First-principles data

Si dangling bond (backed by three O) with added SH near the interface of SiO2 on Si(110), depth in a-SiO₂ = 4.3 Å, relative to interface 2; HISS (remark: one site in one model; shallow levels aren't counted; a lower structure may be missing); stable defect charge state q from VBM to CBM of Si: 0.00 e
CH₃ added to a Si dangling bond backed by two N and one O, near the interface between Si₄O₅N₂ and the (001) face of Si, depth in a-Si₄O₅N₂ = 1.9 Å, relative to interface 1; r²SCAN (remark: one site in one model; shallow levels aren't counted; a lower structure may be missing); stable defect charge state q from VBM to CBM of Si: 0.00 e